Simulation summary

a-InGaZnO4 obtained at a quenching rate of 270 K ps⁻¹, O atom (neighbours Ga at 1.94 Å (which has 4 O), Zn at 2.03 Å (5 O), Ga at 2.04 Å (5 O), Zn at 2.07 Å (4 O); 2.33 Å from the defect) at interstitial H (charge 0; as H on metal; nearest metals Zn at 1.7 Å, In at 2.1 Å, Ga at 2.7 Å, Zn at 2.8 Å and Ga at 3.0 Å) by LAK on r2SCAN geometries (remark: a learned potential made the glass; the structure isn't a minimum in HSE06; this form is never the stable one in HSE06) => integrated s spin density within the atom's PAW sphere 0.004 electrons, p-electron spin moment of the atom within its PAW sphere 0.118 electrons